{"formula": "hydroxylated h-La2O3(0001) with 10.0 OH nm⁻²", "case": "N atom (in C6H17N2OZr; bonded to 2 C and Zr; one of 2 alike) of the adsorbed product of the step O-Zr(NEtMe)3* + H2O → O-Zr(NEtMe)2(OH)* + HNEtMe (earlier: Zr(NEtMe)4 binds at O-H and loses NEtMe as HNEtMe), surface coverage 0.83 nm⁻²", "xc": "r²SCAN ΔSCF on r²SCAN+rVV10 geometries", "remark": "not checked against measurements; one of several forms of this termination; the surface is metastable, as it has a lower form; the product may have lower forms", "initial-state part of the N 1s shift (relative to N bonded to 2 C and Zr in gaseous Zr(NEtMe)4) [eV]": -0.88}
{"formula": "Ru(0001), with a full layer of H in fcc hollows", "case": "N atom (in C16H41HfN4, which has no bond to the surface; bonded to 2 C and Hf; one of 3 alike) of reacted Hf(NEt2)4 (turned into C16H41HfN4 (with H from the slab, with no bond to the surface)), coverage 0.63 per nm²", "xc": "r²SCAN ΔSCF on r²SCAN+rVV10 geometries", "remark": "not checked against measurements; other products may be lower", "initial-state part of the N 1s shift (relative to N bonded to 2 C and Hf in gaseous Hf(NEt2)4, after adding the adsorbate-free surface's work function) [eV]": 2.24}
{"formula": "clean TiN(100)", "case": "N atom (in C6H18N3Zr; bonded to 2 C and Zr, and to Ti of the surface; one of 2 alike) of the adsorbed product of the step Zr(NMe2)4 → Zr(NMe2)3* + NMe2*, surface coverage 0.86 nm⁻²", "xc": "r²SCAN ΔSCF on r²SCAN+rVV10 geometries", "remark": "its lab check passed, but had no case like this; the program warned about the relaxation's electronic state; the product may have lower forms", "N 1s XPS shift due to initial-state effects, measured from the substrate's own peak [eV]": 0.81}
{"formula": "bare Ge(100) in the p(2×2) buckled-dimer reconstruction", "case": "N atom (bonded to 2 C and Zr) of intact adsorbed ZrCp(NMe2)3, surface coverage 0.78 nm⁻²", "xc": "r²SCAN ΔSCF on r²SCAN+rVV10 geometries", "remark": "not checked against measurements", "initial-state part of the N 1s shift (relative to N bonded to 2 C and Zr in gaseous ZrCp(NMe2)3, a mean over 3 such atoms) [eV]": 2.84}
{"formula": "clean MgO(100)", "case": "N atom (bonded to C and W) of intact adsorbed W(NtBu)2(NMe2)2, surface coverage 0.57 nm⁻²", "xc": "r²SCAN ΔSCF on r²SCAN+rVV10 geometries", "remark": "not checked against measurements", "initial-state part of the N 1s shift (relative to N bonded to C and W in gaseous W(NtBu)2(NMe2)2) [eV]": 0.31}
{"formula": "bare Al(111)", "case": "N atom (bonded to 2 C and Hf; one of 2 alike) of intact adsorbed HfCp(NMe2)3, coverage 0.91 per nm²", "xc": "r²SCAN ΔSCF on r²SCAN+rVV10 geometries", "remark": "not checked against measurements", "initial-state part of the N 1s shift (relative to N bonded to 2 C and Hf in gaseous HfCp(NMe2)3, a mean over 3 such atoms, after adding the adsorbate-free surface's work function) [eV]": 1.75}
{"formula": "bare Cu(111)", "case": "N atom (bonded to 2 C and P; one of 3 alike) of intact adsorbed P(NMe2)3, coverage 1.14 per nm²", "xc": "r²SCAN ΔSCF on r²SCAN+rVV10 geometries", "remark": "not checked against measurements", "initial-state part of the N 1s shift (relative to N bonded to 2 C and P in gaseous P(NMe2)3, after adding the adsorbate-free surface's work function) [eV]": 2.07}